Crystal, Case, Functional, "Δμ_⊥ per cell (initial surface → TS, outward positive) [e Å]", Partial atomic charge (Hirshfeld) of the reacting Cl in the transition structure [e], Partial atomic charge (Hirshfeld) of the reacting H in the transition structure [e], Change in the slab's outward dipole per simulation cell from the unreacted surface to the products before desorption [e Å]
hydrogen-terminated germanium (111) with one Ge-H bond per top-layer atom, "etch step (*Ge)2GeF2 + HCl(g) → (*Ge)GeClF2 + *GeH (HCl breaking the Ge-Ge back bond; once the site has reacted with 1 HF), simulation cell of 1.25 nm²", r2SCAN+rVV10, -0.16, -0.08, -0.01, -0.14